Simulation summary

Crystal, Case, Theory, Remark, H-Ge distance at the transition state (a bond that the reaction forms) [Å], As-H distance at the transition state (a bond that the reaction breaks) [Å], Lower bound on the transition state's imaginary frequency [cm-1]
otherwise clean Ge(001)-2×1, "reaction AsH* → As* + H* (decomposition of an adsorbed fragment; the group's H moves to a surface Ge atom that is three or more bonds from its site) bridging neighbouring atoms of two dimers in one row (Ge and Ge), 2.56 nm² cell", r2SCAN+rVV10, its electronic state is in doubt; other bonds change too; the surface rearranged as it relaxed, 1.88, 1.92, 903